Simulation summary

tetragonal SnO$_{2}$ (P42/mnm) with 4.17% of the Sn atoms replaced by W (1.1×10²¹ cm⁻³), regularly spaced neutral dopants, constrained to the pristine r2SCAN cell, no SO coupling by TASK on r2SCAN geometries (remark: not checked against measurements; dopant states pin the Fermi level, so the carrier count is an estimate) -> Fermi level above the conduction band edge 0.723 eV
SnO$_{2}$:H (P42/mnm, 1.04% of O sites, [H] = 5.7×10²⁰ cm⁻³), regularly spaced neutral dopants, constrained to the pristine r2SCAN cell, no SO coupling by DFT (r2SCAN) (remark: not checked against measurements) -> Fermi level above the conduction band edge 0.795 eV
SiGe (F-43m) with Sb replacing 3.12% of the Si atoms (7.3×10²⁰ cm⁻³), ordered alloy, neutral dopants in a periodic supercell, undoped r2SCAN lattice parameters, without SOC by DFT (r2SCAN) (remark: not checked against measurements) -> Fermi level above the conduction band edge (undoped host with as many electrons in rigid bands) 0.234 eV, density of states at the Fermi level (undoped host with as many electrons in rigid bands) 4.9e+21 per eV per cm³
Sb-doped SiGe (F-43m, 6.25% of Si sites substituted, 1.5×10²¹ cm⁻³), ordered alloy, neutral dopants in a periodic supercell, undoped r2SCAN lattice parameters, without SOC by HSE06 on r2SCAN geometries (remark: not checked against measurements; the sampled k-points may miss some valleys) -> Fermi level above the conduction band edge (undoped host with as many electrons in jellium) 0.376 eV